Computed values

compound & symmetry & method & maximum thickness-mode coupling k_t² for longitudinal bulk acoustic waves [%] & maximum longitudinal piezoelectric strain coefficient [pC/N] & largest e$_{33}$ over all crystal orientations [C/m²] & max. clamped-film piezoelectric constant e31,f [C/m²] & highest longitudinal piezoelectric g constant [mV m/N] & maximum energy harvesting figure of merit e$_{31}$,f²/ε [GPa] \\
\hline
monoclinic NaSrCdAlS$_4$ & Pc & r2SCAN & 15.1 & 31.1 & 0.97 & 1.23 & 221.4 & 12.5 \\
delta-aluminum oxide hydroxide & Pmn2$_1$ & r2SCAN & 10.4 & 5.6 & 1.95 & 1.28 & 55.5 & 17.5 \\
Ti6O9(BO3)N & P-6 & r2SCAN & 0.0 & 0.7 & 0.10 & 0.14 & 3.4 & 0.1 \\
orthorhombic ordered Sc$_{0.5}$Al$_{0.5}$N & Pmc2$_1$ & r2SCAN & 34.1 & 70.7 & 3.21 & 4.34 & 175.2 & 88.8 \\